Computed values

At the SevenNet-0 (machine-learned potential) level, Sc2ZrPdPt2 (C2/c) (+2% biaxial strain in the (001) plane) (remark: without LO-TO splitting) shows a top zone-centre optical mode of 185 1/cm.